First-principles data

YZr2Sn in I4/mmm by r²SCAN => density 6.66 g/cm³, cohesive energy 5.02 eV/atom, states at Fermi level 1.036 per eV per atom
MgZnS2 in P-4m2 by r2SCAN+rVV10 => density 3.06 g/cm³, energy above competing phases 44 meV/atom, cohesive energy 3.70 eV/atom
tetragonal MgAl2Te4 in #82 by r2SCAN+rVV10 => density 4.32 g/cm³, energy above competing phases -18 meV/atom, cohesive energy 3.43 eV/atom
tetragonal PbZr2O2 in #139 by r²SCAN => density 8.59 g/cm³, energy above competing phases 106 meV/atom, cohesive energy 6.24 eV/atom, states at Fermi level 0.48 per eV per atom
KCu2TaSe4 in Ama2 by r2SCAN+rVV10 => density 5.44 g/cm³, energy above competing phases -2 meV/atom, cohesive energy 4.37 eV/atom
Mn3Si in I4/mmm by r²SCAN => density 6.66 g/cm³, energy above competing phases -31 meV/atom, cohesive energy 3.87 eV/atom, states at Fermi level 0.40 per eV per atom; vs expt.: Mn3Si (cubic, Fm-3m): density 6.6 g/cm³ (theoretical density)
cementite-type Pd3P by r²SCAN => density 9.92 g/cm³, energy above competing phases -52 meV/atom, cohesive energy 4.43 eV/atom, states at Fermi level 0.32 per eV per atom; vs expt.: density 10.275 g/cm³ (x-ray)
rock-salt scandium bismuthide in #225 by GGA-PBEsol => density 8.05 g/cm³, states at Fermi level 0.20 per eV per atom